Simulation summary

| Compound | Space group | Functional | Result |
|---|---|---|---|
| YScAl6 | P-6m2 | r2SCAN | shear modulus 48.0 GPa; Young's modulus 120 GPa; Poisson ratio 0.25; density 3.33 g/cm³; hydrostatic bulk modulus 78.1 GPa; universal anisotropy index 1.2 |
| C10H8N2 | P21/c | r2SCAN+rVV10 | energy above hull 323 meV/atom; cohesive energy 5.12 eV/atom; density 1.29 g/cm³ |
| TiRh2Al8 | Immm | r2SCAN | elastic constant (C11) 219 GPa; elastic constant (C12) 114 GPa; elastic constant (C13) 101 GPa; elastic constant (C22) 162 GPa; elastic constant (C23) 81.9 GPa; elastic constant (C33) 217 GPa |
| Y4Rh3Ge | Pmm2 | r2SCAN | electrons per atom (filled shells, Y 4d) 1.9; band centre from the Fermi level (filled shells, Y 4d) -2.02 eV; electrons per atom (filled shells, Rh 4d) 8.5; band centre from the Fermi level (filled shells, Rh 4d) -2.19 eV; electrons per atom (filled shells, Ge 4s) 1.3; band centre from the Fermi level (filled shells, Ge 4s) -8.72 eV |
| La2Cu7Al | P-4m2 | r2SCAN | shear modulus 15.9 GPa; Young's modulus 45.1 GPa; Poisson ratio 0.42; density 7.16 g/cm³; hydrostatic bulk modulus 91.3 GPa; universal anisotropy index 3.2 |
| ordered SrPt2Sb0.5As1.5 | P-4m2 | r2SCAN | nearest neighbours (Pt–As) 2.48 Å; nearest neighbours (Pt–Sb) 2.64 Å; nearest neighbours (Sr–Pt) 3.33 Å |
| Ce2Ge3O9 | P-1 | r2SCAN+U | bulk modulus 149 GPa |
| EuIrGe2 | Cmcm | r2SCAN | electrons per atom (filled shells, Ge 4s) 1.3; band centre from the Fermi level (filled shells, Ge 4s) -9.04 eV; electrons per atom (filled shells, Ge 4p) 2.7; band centre from the Fermi level (filled shells, Ge 4p) -3.39 eV |
| KLiMnS2 | I-4m2 | r2SCAN | electrons per atom (filled shells, K 3p) 6.0; band centre from the valence band top (filled shells, K 3p) -13.93 eV; electrons per atom (filled shells, Mn 3d) 5.4; band centre from the valence band top (filled shells, Mn 3d) -2.43 eV; electrons per atom (filled shells, S 3p) 5.2; band centre from the valence band top (filled shells, S 3p) -2.52 eV |
| Co4Ir | I4/m | r2SCAN | sizes of spin moments (with spin-orbit coupling, Co) 2.04 μB; sizes of spin moments (with spin-orbit coupling, Ir) 0.87 μB; net spin moment (with spin-orbit coupling) 8.62 μB per formula unit |
| Na4Np3VS8 | R-3m | r2SCAN | mean Bader basin volume (Na) 9.3 Å³; mean Bader basin volume (Np) 19.9 Å³; mean Bader basin volume (V) 12.7 Å³; mean Bader basin volume (S) 31.2 Å³ |
| LaScPt2Zn2 | P-3m1 | r2SCAN | mean Bader basin volume (La) 22.3 Å³; mean Bader basin volume (Sc) 10.7 Å³; mean Bader basin volume (Pt) 27.2 Å³; mean Bader basin volume (Zn) 15.3 Å³ |